Simulation summary

[DFT-r2SCAN] amorphous multicomponent oxide with In, Ga and Zn cations in a mole ratio of 1:4:1, O atom (bonded to 1 In, 2 Ga and 1 Zn; 2.44 Å from the defect) at interstitial H (charge -1; as a hydroxyl; nearest metals In at 2.4 Å, Ga at 2.5 Å, Ga at 2.7 Å, In at 2.8 Å and In at 2.8 Å) (remark: such values missed their lab check; a learned potential made the glass; metals trap two of the electrons, and in HSE06 such forms are almost never as stable as charge +1; includes a lasting rearrangement of the glass): ¹⁷O quadrupolar coupling constant C_Q = -4.74 MHz, ηQ = 0.14